Simulation summary

Crystal, Space group, Case, Functional, Remark, Surface formation energy [J/m²]
NiAs-type MgSe, P63/mmc, "(11-20) surface plane, 11.5 Å thick layer", MS2, doubtful: it includes the strain energy of another functional's geometry, 0.6
trigonal La2PdAl6, P-3m1, "(10-10) surface plane, 21.0 Å thick layer", DFT-PBEsol, -, 1.1
tetragonal Pd4SiP, I41/amd, "(110) surface plane, 6.0 Å thick layer", DFT-PBEsol, -, 1.2
Co3PtNi2, P3m1, "(11-20) surface, 3.8 Å film", EAM (force field), -, 2.4
NiAu4Zn3, P4/mmm, "(110) surface, 11.1 Å film", DFT-r2SCAN, -, 1.0
tetragonal Zr3Fe2Ir, P4/mmm, "(110) surface plane, 9.0 Å thick layer", SOGGA, doubtful: it includes the strain energy of another functional's geometry, 2.2
trigonal RaCa2As2, P-3m1, "(11-20) surface plane, 9.7 Å thick layer", DFT-r2SCAN, -, 0.7
Bi2Se2Te, Immm, "(100) surface, 10.6 Å film", DFT-r2SCAN, -, 0.4
tetragonal Sr2CuO2ClBr, I4mm, "(100) surface plane, 9.8 Å thick layer", DFT-HSE06, doubtful: it includes the strain energy of another functional's geometry, 0.9
tetragonal Hf5N4, I4/m, "(100) surface plane, 14.2 Å thick layer", DFT-PBEsol, -, 2.3
orthorhombic CaPdIn2, Cmcm, "(001) surface plane, 11.6 Å thick layer", vdW-DF2, doubtful: it includes the strain energy of another functional's geometry, 0.6
hexagonal CuIn6Sb2, P-62m, "(10-10) surface plane, 13.6 Å thick layer", DFT-PBEsol, -, 0.4